{"compound": "low-density a-InGaZnO₄ model with ρ = 4.75 g·cm⁻³", "system": "Ga atom (with a share of the trapped electrons; neighbours O at 1.89, 1.93 and 1.94 Å; nearest metal Zn at 2.82 Å; 1.9 Å from the defect) at an O vacancy (charge 0; the missing O was bonded to 2 In, 1 Ga and 1 Zn; nearest metals Zn at 1.8 Å, Ga at 1.9 Å, In at 2.6 Å, In at 2.6 Å and Ga at 3.3 Å)", "method": "HSE06 ΔSCF on r2SCAN geometries", "remark": "not checked against measurements; a learned potential made the glass", "Ga 2p core-level binding energy shift relative to the Ga average in the defect-free film [eV]": -1.01}
{"compound": "amorphous Ga2O3", "system": "Ga atom (with a share of the trapped electrons; neighbours O at 1.91, 1.93 and 1.95 Å; nearest metal Ga at 2.45 Å; 1.14 Å from the defect) at an O vacancy holding one H (charge -1; as H on metal; the missing O was bonded to 3 Ga; nearest metals Ga at 1.1 Å, Ga at 1.6 Å, Ga at 2.5 Å, Ga at 3.1 Å and Ga at 3.4 Å)", "method": "LAK ΔSCF on r2SCAN geometries", "remark": "not checked against measurements; a learned potential made the glass; metals trap two of the electrons, and in HSE06 such forms are almost never as stable as charge +1; without the cell's charged background, about 0.2 eV higher per unit of positive charge", "Ga 2p core-level binding energy shift relative to the Ga average in the defect-free film [eV]": -0.08}